Q: What does r2SCAN+rVV10 give for C13H11AgClN3 in P-1, No. 2?
A: The 4d-projected electron count per Ag site in the occupied bands is 9.8, the occupied Ag 4d band center relative to the valence band maximum is -2.48 eV, the 2p-projected electron count per C site in the occupied bands is 2.7, the occupied C 2p band center relative to the valence band maximum is -5.56 eV, the 2p-projected electron count per N site in the occupied bands is 3.1 and the occupied N 2p band center relative to the valence band maximum is -5.86 eV.

Task: estimate the DFT (r2SCAN) result for the 119Sn Mössbauer spectrum of SnIrBa4 in C2/c, No. 15.
Answer: Sn Mössbauer isomer shift with respect to CaSnO3 or SnO2 1.99 mm/s, Mössbauer quadrupole splitting of tin -0.91 mm/s, tin electric field gradient (Vzz) 10.7 ×10²¹ V/m² and EFG asymmetry parameter η at the Sn site 0.37

Q: What does r2SCAN+rVV10 give for AlCu2Cl6 in Ibam, No. 72?
A: The nearest-neighbour bond length d(Al–Cl) is 2.16 Å and the nearest-neighbour bond length d(Cu–Cl) is 2.20 Å.

Q: What does DFT (r2SCAN) give for RhMn2V in P4/mmm, No. 123?
A: The unscreened plasma energy of the conduction electrons is 4.49 eV, the lowest principal unscreened plasma frequency is 4.42 eV, the energy of the lowest-lying plasmon is 9.33 eV, the total solar absorptance of an opaque surface is 46 %, the VLT (10 nm film) is 20 % and the spectral width of the indefinite-permittivity range is 0.00 eV.